unsupported 6-cation-layer (001) slab cleaved from ferroelectric o-HfO2 (Pca21), polar axis c, with 2 H2O taken up on each face per 26 Å² cell, faces named by its polarization as cut by r2SCAN+rVV10 (remark: not checked against measurements; the film left that phase as it relaxed, and what it became depends on the search) -> mean bond length in cation layer 1 (counted from the polarization's positive face) 2.116 Å, mean bond length in cation layer 2 (counted from the polarization's positive face) 2.110 Å, mean bond length in cation layer 3 (counted from the polarization's positive face) 2.110 Å, mean bond length in cation layer 4 (counted from the polarization's positive face) 2.110 Å, mean bond length in cation layer 5 (counted from the polarization's positive face) 2.110 Å, mean bond length in cation layer 6 (counted from the polarization's positive face) 2.116 Å
t-ZrO2 (101) slab in vacuum (P42/nmc, 4 cation layers), indexed on a 3.6 × 3.6 × 5.2 Å cell, bare by r2SCAN+rVV10 (remark: not checked against measurements) -> mean bond length in cation layer 1 (counted from the surface, mean of both faces) 2.161 Å, mean bond length in cation layer 2 (counted from the surface, mean of both faces) 2.165 Å
m-Hf0.5Zr0.5O2 (100) slab in vacuum (P21/c, 6 cation layers), Hf and Zr in alternate planes, with 1 H2O taken up on each face per 27 Å² cell by r2SCAN+rVV10 (remark: not checked against measurements) -> mean bond length in cation layer 1 (counted from the surface, mean of both faces) 2.111 Å, mean bond length in cation layer 2 (counted from the surface, mean of both faces) 2.133 Å, mean bond length in cation layer 3 (counted from the surface, mean of both faces) 2.134 Å